formula  symmetry  case  theory  remark  result
HfZrO₄  Pc  La–H complex (La_Zr–Hᵢ), polar orthorhombic phase, Hf and Zr in alternate (001) planes, charge -2, C1 symmetry, atom: the defect's H, with 1 Hf, 1 Zr, 5 O and 1 La as neighbours  r²SCAN  -  single-atom (Einstein) wavenumber (stiffest axis, with all other atoms held) 1414 cm-1; single-atom (Einstein) wavenumber (middle axis, with all other atoms held) 1157 cm-1; single-atom (Einstein) wavenumber (softest axis, with all other atoms held) 1095 cm-1
Nb₂N  P3̄1m  indium impurity atoms dissolved, chemical-potential range limited by precipitation of the pure elements or by vacancies forming spontaneously, without other compounds as competing phases  r²SCAN  this method missed its lab check  equilibrium activation energy of diffusion by Nb vacancies, from its most stable site (Nb-rich) 5.91 eV; equilibrium activation energy of diffusion by Nb vacancies, from its most stable site (N-rich) 4.33 eV
reaction Rh(EtCp)(chd)* → Rh(EtCp)* + chd* on Rh(211) precovered with 7.9 NH per nm²  -  1.78 nm² cell, chd: 1,3-cyclohexadiene  r²SCAN+rVV10//rev-vdW-DF2  the same calculation in rev-vdW-DF2 missed its lab check on clean surfaces' barriers; the slab's lower magnetic state isn't used  activation barrier from the adsorbed reactant 0.75 eV
Ru(0001) + 1/4 ML O (hcp hollows, 2×2)  -  band of the torsion of CH3 bonded to N (mixed with the symmetric Ru-N stretch of N bonded to two C and two Ru; motion of the slab's own bonds; one mode per cell) at the reacting site after the step SiMe3(NMe2) → SiMe3* + NMe2*, supercell cross-section 1.0 nm²  r²SCAN+rVV10  not checked against measurements; the product may have lower forms  infrared intensity (per cell, field normal to the surface) 1.1 km/mol
InGaZnO₄ (amorphous, quench rate = 3 K/ps)  -  Ga atom (bonded to 4 O; 3.53 Å from the defect) at an O vacancy holding one H (charge -1; as H on metal; the missing O was bonded to 2 In and 2 Zn; nearest metals In at 1.7 Å, Zn at 1.9 Å, In at 2.1 Å, Zn at 2.4 Å and Ga at 3.4 Å)  r²SCAN  such values missed their lab check; a learned potential made the glass; it may ionize in a larger cell; metals trap two of the electrons, and in HSE06 such forms are almost never as stable as charge +1; the sign means little, as η is near 1  quadrupole coupling C_Q of ⁷¹Ga -30.3 MHz; field-gradient asymmetry η 0.96
baddeleyite-type HfO₂  -  W–O complex (W_Hf–Oᵢ), charge +1, spin 1/2, about C1 symmetry, nucleus: Hf with 7 O at 2.05 to 2.27 Å, 3.05 Å from the atom with the most spin  PBEsol on HSE06 geometries  this charge is never the stable one  net spin on the atom (in its Voronoi cell) -0.006 electrons
reaction Co(acac)2* → Co(acac)* + acac* on Si-terminated CoSi2(111) precovered with 4.7 I per nm²  -  1.49 nm² cell, acac: acetylacetonate  RPBE//rev-vdW-DF2  getting through the layer probably has a higher barrier; the reactant is unbound in this method, so this means little  activation barrier from the adsorbed reactant 1.41 eV
α-cristobalite SiO₂(101) surface with 4.9 single silanol groups per nm²  -  band of the O-H stretch of hydrogen-bonded OH bonded to Si (mixed with the O-H stretch of weakly hydrogen-bonded OH bonded to Hf and Si; the higher in wavenumber of 2 such; one mode per cell) at the reacting site after the step O-HfCl3* + glycol → O-HfCl2(OCH2CH2OH)* + HCl (earlier: HfCl4 binds at O-H and loses Cl as HCl), supercell cross-section 1.6 nm²  PBEsol  another conformer than in r2SCAN+rVV10; the product may have lower forms  mean length of the stretching bonds 0.985 Å
Mg on Ga's site near the interface of Al2O3 on GaN(0001)  -  3.5 Å into the GaN from interface 1, the Ga face, (0001), of GaN against Al2O3  HISS  one site in one model; involves a charge at which the stack's own anions bond to each other; the same calculation in HSE06 missed its lab check  transition level above valence band of GaN (+1/-1) 0.83 eV
elementary step *CH₃C(O)CHC(CH₂)O → *CH₃CCHC(CH₂)O + *O on the Ni/Si-terminated (010) facet of NiSi in the cell setting with b < a < c  -  -  harmonic transition-state theory on rev-vdW-DF2  this method missed its lab check on barriers  log10 of the forward rate constant in s⁻¹ (200 °C) -0.4; log10 of the forward rate constant in s⁻¹ (300 °C) 1.9; log10 of the forward rate constant in s⁻¹ (400 °C) 3.6; log10 of the backward rate constant in s⁻¹ (300 °C, per site at unit coverages) -4.9
amorphous In-Ga-Zn oxide (In:Ga:Zn = 2:1:3)  -  Zn atom (neighbours O at 1.95 and 2.05 Å; nearest metal Zn at 2.89 Å; 1.87 Å from the defect) with the most spin in its sphere at an O vacancy holding one H (charge 0; as H on metal; the missing O was bonded to 1 In and 2 Zn; nearest metals Zn at 1.9 Å, In at 2.2 Å, Zn at 2.2 Å, In at 2.8 Å and Zn at 3.1 Å)  HSE06 on r²SCAN geometries  a learned potential made the glass; it may ionize in a larger cell; this form is never the stable one in HSE06  net s spin on the atom (in its PAW sphere) 0.173 electrons; net p spin on the atom (in its PAW sphere) 0.061 electrons; net d spin on the atom (in its PAW sphere) -0.002 electrons
the gas-phase dissociation YCl3(thf) → YCl2(thf) + Cl  -  thf: tetrahydrofuran  r²SCAN-D4//ωB97X-D3(BJ)  not checked against measurements  bond dissociation energy at 0 K 5.63 eV
θ-Al₂O₃  -  oxygen divacancy (V_O–V_O), charge +1, spin 1/2, on the O site with 3 Al at a mean 1.83 Å and the O site with 3 Al at a mean 1.79 Å, about C1 symmetry, nucleus: O with 3 Al at 1.76 to 1.84 Å, 3.47 Å from the atom with the most spin  HSE06  this charge is never the stable one  net p spin on the atom (in its PAW sphere) 0.011 electrons
polar Pca2_1 HfO₂(001) slab between the Ti faces of two TiN(111) electrodes shorted together  -  single-domain slab with 10 cation planes, rock-salt-structured TiN strained to match it, abrupt contacts, P = 0 for cubic fluorite  r²SCAN+rVV10  not checked against measurements  out-of-plane zero-field polarization of the structure in the film's middle (counted from cubic fluorite) 55.3 μC/cm²; electric displacement field in the film's middle 55.4 μC/cm²; out-of-plane strain in the film's middle (relative to the bulk at the same in-plane lattice) -0.1 %; mean out-of-plane polar cation-anion offset in the bulk 0.29 Å
aqueous cleavage of the Si-Sb bond of SiH2(OH)-SbH2 (a cluster model of antimony-doped silicon) by OH⁻ with N(CH3)4⁺  -  reactants plus 3 explicit H2O, preformed etchant complex conc. 1 M, direct non-adduct route  ωB97M-V/SMD//B3LYP-D4  this method missed its lab check; the change with temperature is unreliable  Gibbs energy barrier at 80 °C (largest rise from the reactants or any minimum reached first) 57.9 kJ/mol; log10 of the Eyring rate per bond in s⁻¹ (80 °C, 1 mol/L of preassociated etchant) 4.3
Ga interstitial in a-Cu₅₀Zr₅₀  -  inserted into the largest voids, then relaxed, average over sites  PBEsol on r²SCAN geometries  the same calculation in r2SCAN missed its lab check; a learned potential made the glass; other atoms move most in some hops; single hops understate the barrier to diffusion  barrier of the easiest single hop 0.76 eV